{"formula": "Mg5O4Te", "sg": "C2", "xc": "HSEsol", "net moment [μB/atom]": 0.00}
{"formula": "NbKSi3O9", "sg": "P-6c2, no. 188", "xc": "a learned potential, harmonic, on a structure that the potential relaxed and DFT didn't", "lowest optical phonon at Γ (negative if imaginary) by a learned potential [cm⁻¹]": 77, "highest phonon at Γ without the LO shift by a learned potential [cm⁻¹]": 1169, "lowest phonon among the waves that double the cell (negative if imaginary) by a learned potential [cm⁻¹]": 44, "most imaginary phonon (negative, or 0 if there is none) by a learned potential [cm⁻¹]": 0, "top of the phonon spectrum by a learned potential [cm⁻¹]": 1169, "mean phonon frequency by a learned potential [cm⁻¹]": 486}